Simulation summary

[r2SCAN] hexagonal Zr [P6₃/mmc], Co solute atom at an Zr lattice site near the I2 SF on (0001) (remark: not checked against measurements; a lower structure may be missing): E_seg at the site nearest the fault plane, negative for binding = -0.065 eV, segregation energy at the lowest-energy site near the fault (negative = bound) = -0.150 eV
[RPBE//r2SCAN+rVV10] Au(100) + 5.9 I/nm² (adsorbed on the bare surface), reaction 1/2 I2(g) → I(surface), 1.34 nm^2 surface supercell (remark: r2SCAN+rVV10 missed its lab check): average reaction energy from zero to this coverage = -0.56 eV, mean ΔE_rxn from 3.0 nm⁻² up to this coverage = -0.39 eV
[r2SCAN on HSE06 geometries] alpha-Al₂O₃, substitutional yttrium on the aluminum site next to substitutional chlorine on the oxygen site, charge 0, spin 1/2, about C1 symmetry, nucleus: Al with 5 O at 1.78 to 2.03 Å and 1 Cl at 2.12 Å, 4.15 Å from the atom with the most spin (remark: this charge is never the stable one; the isotropic part lacks core polarization): ²⁷Al isotropic hyperfine coupling constant = 194 MHz, ²⁷Al dipolar hyperfine coupling b (A∥ = a_iso + 2b) = 4.91 MHz
[rev-vdW-DF2] hydrogen abstraction from H₂O₂* by hfac* yielding OOH* and Hhfac* on the (111) face of copper, Hhfac: hexafluoroacetylacetone (enol), hfac: hexafluoroacetylacetonate (remark: not checked against measurements): ΔrE for separately adsorbed species = 0.00 eV